- one HF molecule on suspended monolayer h-BN containing an 16-atom pore of four rings fused as in pyrene, edged by 10 atoms each terminated with one H, at the permeation transition state, relaxed defect with two inequivalent sides, one labeled upper: HSE06-D3(BJ) on r2SCAN+rVV10 geometries computed Γ-point energy gap Eg in a supercell with 122 sheet atoms 5.63 eV
- one Si atom on free-standing monolayer h-BN with a 21.8° tilt boundary of pentagons and heptagons, with B-B bonds, the relaxed defect's two sides differ, and one is called the upper, where it lands from above: r2SCAN+rVV10 (remark: the gap may be that of the cell's other boundary) computed Γ-point energy gap Eg in a supercell with 96 sheet atoms 1.59 eV